DFT results

Within HSE06, the thorium arsenide Th3As4 [P4/nmm] is found to have a volume of 25.9 Å³/atom. intermetallic RhZnIn2 [P4_2/mnm] was studied in r²SCAN, where its volume equals 20.7 Å³/atom. Within r2SCAN+U, the copper aluminum tantalum oxide Cu6AlTa7O22 [R-3] is found to have a volume of 11.4 Å³/atom. the bismuth gallium selenide BiGaSe2 [R-3m] was studied in r2SCAN+rVV10, where its volume equals 25.4 Å³/atom. Within r2SCAN+rVV10, Ta5Sb2As [I4/mcm] is found to have a volume of 17.9 Å³/atom. Cs2TlInSb2 [C2/c] was studied in r2SCAN+rVV10, where its volume equals 40.2 Å³/atom. the hafnium titanium niobium nitride Hf2TiNbN4 [P4/mmm] was studied in r²SCAN, where its volume equals 10.9 Å³/atom. the calcium zirconium oxide CaZrO2 [P6_3/mmc] was studied in r²SCAN, where its volume equals 12.6 Å³/atom. intermetallic Ru3Pt3Ga10 [P-4n2] was studied in r²SCAN, where its volume equals 15.3 Å³/atom. Within r²SCAN, Li2GeSe3 [Amm2] is found to have a volume of 22.1 Å³/atom. the titanium tungsten oxide TiWO4 [Cmcm] was studied in r2SCAN+rVV10, where its volume equals 10.7 Å³/atom. Within r²SCAN, intermetallic Mo2CuIn8 [P4/mmm] is found to have a volume of 23.6 Å³/atom. Sc2SeS [P6_3/mmc] was studied in r²SCAN, where its volume equals 18.9 Å³/atom. the barium lanthanum antimonide Ba3LaSb3 [R3c] was studied in r2SCAN+rVV10, where its volume equals 38.6 Å³/atom. the lithium titanium nitride LiTi2N3 [C2/m] was studied in r²SCAN, where its volume equals 9.3 Å³/atom. intermetallic PbBi3 [R-3m] was studied in r2SCAN+rVV10, where its volume equals 33.5 Å³/atom. Within r²SCAN, BaSbO3 [Fm-3m] is found to have a volume of 15.3 Å³/atom. Within r²SCAN, SnGeTe2 [R3m] is found to have a volume of 32.8 Å³/atom. Rb3KSr3Bi(CO3)4SF3 [Pmm2] was studied in rev-vdW-DF2, where its volume equals 17.2 Å³/atom. Within r²SCAN, the lutetium chloride LuCl [P-6m2] is found to have a volume of 21.2 Å³/atom. Within r²SCAN, MgZn4InGaO8 [R3m] is found to have a volume of 11.8 Å³/atom. intermetallic Ca2InPb [Fm-3m] was studied in r²SCAN, where its volume equals 29.3 Å³/atom. Within r2SCAN+rVV10, the zinc tin oxide ZnSnO2 [Pmn2_1] is found to have a volume of 15.8 Å³/atom. Within optB86b-vdW, Y2N [R-3m] is found to have a volume of 20.6 Å³/atom. Within r²SCAN, CaBiScTiO6 [R3] is found to have a volume of 12.6 Å³/atom. Within r²SCAN, WC-type CrC is found to have a volume of 8.2 Å³/atom. RbMnN2 [Cmce] was studied in r²SCAN, where its volume equals 17.0 Å³/atom. RhB [P63/mmc] was studied in r²SCAN, where its volume equals 10.1 Å³/atom. Within r²SCAN, BaWSiN4 [P63] is found to have a volume of 16.4 Å³/atom. the aluminum rhodium oxide Al4Rh2O9 [P6_3/mcm] was studied in HSE06, where its volume equals 9.5 Å³/atom. Within r²SCAN, intermetallic Tm2NiSn6 [Cmmm] is found to have a volume of 23.6 Å³/atom. Within r²SCAN, CsTeO3 [I4mm] is found to have a volume of 18.8 Å³/atom.